DFT results

GGA-PBEsol run on HfTi3O8 (space group Immm), under uniaxial strain of +0.8% in the [100] direction finished: CBM effective mass = 1.00 m0
GFN1-xTB (tight binding) run on Al7P6Sb (space group Cm), under 2 GPa finished: cell volume per atom = 21.2 Å³/atom
PET-MAD-S 1.6 (machine-learned potential) run on IrNTe (space group P21/c) finished: cell volume per atom = 15.7 Å³/atom
PET-MAD-S 1.6 (machine-learned potential) run on CsTcCl6 (space group R-3m) (remark: without LO-TO splitting) finished: highest phonon wavenumber at q = 0 (without LO–TO splitting) = 354 cm^-1